Calculated properties

formula, symmetry, theory, K0 [GPa]
WMoTeSSe2, #6, PET-OMAD-S+D3(BJ) (machine-learned potential), 73
Bi2Sb2STeSe4, #6, PET-OMAD-S+D3(BJ) (machine-learned potential), 44
CoNiB2, #31, PBEsol, 304
cubic antiperovskite Ca3GeO, #221, PBE, 57
MnCoPdNi, Pmm2, SevenNet-0 (machine-learned potential), 98
Ni4BiAs3P4, P1, PET-OMat-S (machine-learned potential), 114
BIn3Sb2As2, #38, PET-OMAD-S (machine-learned potential), 54
NaLiY2Se4, C2/m, PBEsol, 43